Simulation summary

When CHCCCHCCO adsorbed on Ir(100) is calculated with r²SCAN+rVV10//rev-vdW-DF2 (remark: the same calculation in rev-vdW-DF2 missed its lab check), the E_f [CH₄(g)/H₂O(g)/H₂(g) reference] is 6.97 eV. We ran optB88-vdW//rev-vdW-DF2 on NH2NH adsorbed on Mo(110) precovered with 2.3 (EtCp) per nm² (1.75 nm² cell) (remark: the same calculation in rev-vdW-DF2 missed its lab check on clean surfaces) and found that its formation energy referenced to gas-phase NH₃ and H₂ is 0.32 eV.